At the r²SCAN+rVV10 level, KBaI3 (space group Cmcm, No. 63) shows a nearest neighbours (Ba–I) of 3.39 Å and a nearest neighbours (K–I) of 3.49 Å.
According to DFT (r2SCAN), Sr4GdBiO8 (space group P2/m) has a nearest neighbours (Bi–O) of 2.04 Å, a nearest neighbours (Gd–O) of 2.29 Å and a nearest neighbours (Sr–O) of 2.43 Å.
At the r²SCAN+rVV10 level, Cs2Zn2PuTe4 (space group C2/m, No. 12) shows a nearest neighbours (Zn–Te) of 2.64 Å, a nearest neighbours (Pu–Te) of 3.20 Å and a nearest neighbours (Cs–Te) of 3.81 Å.
At the DFT (r2SCAN) level, HfZrTi (space group P-6m2, No. 187) shows a nearest neighbours (Zr–Ti) of 2.81 Å and a nearest neighbours (Hf–Hf) of 3.06 Å.
According to DFT (r2SCAN), Ba2GaAl4Si3 (space group P-4m2, No. 115) has a nearest neighbours (Al–Si) of 2.63 Å, a nearest neighbours (Ga–Al) of 2.64 Å and a nearest neighbours (Ba–Ga) of 3.40 Å.
At the DFT (r2SCAN) level, NaMg2CoH8 (space group P-3m1) shows a nearest neighbours (Co–H) of 1.50 Å, a nearest neighbours (Mg–H) of 1.80 Å and a nearest neighbours (Na–H) of 2.64 Å.
According to r²SCAN+rVV10, C12H10BrN3O2S (space group P-1) has a nearest neighbours (H–N) of 1.01 Å, a nearest neighbours (C–H) of 1.08 Å, a nearest neighbours (C–O) of 1.21 Å, a nearest neighbours (C–N) of 1.29 Å, a nearest neighbours (C–C) of 1.37 Å and a nearest neighbours (C–S) of 1.69 Å.
According to r²SCAN+rVV10, Fr2NbOCl5 (space group I4mm) has a nearest neighbours (Nb–O) of 1.72 Å, a nearest neighbours (Nb–Cl) of 2.42 Å and a nearest neighbours (Fr–Cl) of 3.55 Å.
According to DFT (r2SCAN), CuIn5 (space group P4/mmm, No. 123) has a nearest neighbours (Cu–In) of 2.82 Å and a nearest neighbours (In–In) of 3.14 Å.
At the DFT (r2SCAN) level, HfVFe4 (space group F-43m, No. 216) shows a nearest neighbours (Fe–Fe) of 2.43 Å, a nearest neighbours (Hf–Fe) of 2.86 Å and a nearest neighbours (V–Fe) of 2.86 Å.
At the r²SCAN+U level, SrNpBr6 (space group R-3, No. 148) shows a nearest neighbours (Np–Br) of 2.77 Å and a nearest neighbours (Sr–Br) of 3.07 Å.
At the DFT (r2SCAN) level, AgCuInCl6 (space group C2, No. 5) shows a nearest neighbours (Cu–Cl) of 2.29 Å, a nearest neighbours (In–Cl) of 2.49 Å and a nearest neighbours (Ag–Cl) of 2.67 Å.
According to r²SCAN+rVV10, C17H13N3OS (space group P21/m, No. 11) has a nearest neighbours (H–N) of 1.02 Å, a nearest neighbours (C–H) of 1.08 Å, a nearest neighbours (C–N) of 1.16 Å, a nearest neighbours (C–O) of 1.33 Å, a nearest neighbours (C–C) of 1.34 Å and a nearest neighbours (C–S) of 1.72 Å.
According to r²SCAN+rVV10, AuCrTe2 (space group R-3m) has a nearest neighbours (Au–Te) of 2.57 Å and a nearest neighbours (Cr–Te) of 2.72 Å.
According to DFT (r2SCAN), Sc3VC4 (space group Immm, No. 71) has a nearest neighbours (C–C) of 1.46 Å, a nearest neighbours (V–C) of 2.14 Å and a nearest neighbours (Sc–C) of 2.35 Å.
At the r²SCAN+rVV10 level, BaCd2S3 (space group Cmc21, No. 36) shows a nearest neighbours (Cd–S) of 2.52 Å and a nearest neighbours (Ba–S) of 3.04 Å.
According to DFT (r2SCAN), LaMgAuIn (space group F-43m) has a nearest neighbours (La–Au) of 3.17 Å, a nearest neighbours (La–In) of 3.17 Å and a nearest neighbours (Mg–Au) of 3.17 Å.
At the r²SCAN+rVV10 level, YZnInTe3 (space group P21/m, No. 11) shows a nearest neighbours (Zn–Te) of 2.64 Å, a nearest neighbours (Y–Te) of 3.06 Å and a nearest neighbours (In–Te) of 3.29 Å.
At the r²SCAN+rVV10 level, C15H11BrO2S (space group P-1, No. 2) shows a nearest neighbours (C–H) of 1.08 Å, a nearest neighbours (C–O) of 1.37 Å, a nearest neighbours (C–C) of 1.38 Å, a nearest neighbours (O–S) of 1.50 Å and a nearest neighbours (C–Br) of 1.90 Å.
At the DFT (r2SCAN) level, La3Ga4Al7 (space group C2/m, No. 12) shows a nearest neighbours (Ga–Al) of 2.61 Å and a nearest neighbours (La–Ga) of 3.17 Å.
According to r²SCAN+U, Ba3CaNp2O9 (space group C2, No. 5) has a nearest neighbours (Np–O) of 2.03 Å, a nearest neighbours (Ca–O) of 2.30 Å and a nearest neighbours (Ba–O) of 2.71 Å.
According to DFT (r2SCAN), Ni3Pt (space group P4/mmm, No. 123) has a nearest neighbours (Ni–Ni) of 2.45 Å and a nearest neighbours (Ni–Pt) of 2.62 Å.
At the r²SCAN+U+rVV10 level, LiFe2I2Br6 (space group P-1, No. 2) shows a nearest neighbours (Fe–Br) of 2.33 Å, a nearest neighbours (Fe–I) of 2.62 Å and a nearest neighbours (Li–Br) of 2.68 Å.
According to DFT (r2SCAN), CsZn2AsH2 (space group Cmcm) has a nearest neighbours (Zn–H) of 1.75 Å, a nearest neighbours (Zn–As) of 2.53 Å and a nearest neighbours (Cs–H) of 3.47 Å.